Computed values

formula  space group  system  theory  remark  result  measured
NaHf2N3  P-3m1  -  HSE06  -  computed band gap 3.02 eV  -
zinc antimonate (ZnSb2O6)  P-31m, trigonal  -  PET-OMat-S (machine-learned potential)  -  bulk modulus 119 GPa  -
AgYIn2I6  R3  -  PBEsol  doubtful  hole mass (harmonic mean over directions) 0.982 m_e  -
Ba2Sc2S5  Ima2, orthorhombic  -  PBEsol  -  formation energy -2.03 eV/atom  -
WTe2  P63mc  -  HSE06  -  computed band gap 0.00 eV  WTe2 (1T', 6-layer polytype): band gap 0.06 eV (quantum spin Hall monolayer on bilayer graphene/6H-SiC, scanning tunneling spectroscopy)
AuAlTi2O6  P4/mmm  at 9 GPa  r2SCAN  -  change in volume -4.186 %  -
BeZn3SSe3  Cm, monoclinic  -  r2SCAN  -  computed band gap 2.41 eV  -
Sr2Fe2BiSbN  Cm, monoclinic  on the lattice of Sr2Fe2BiAsN  PBEsol+DMFT  -  largest lasting moment of a d shell in the paramagnet 0.788 μB; largest instantaneous moment of a d shell 1.986 μB; mass enhancement of the quasiparticles 1.805  -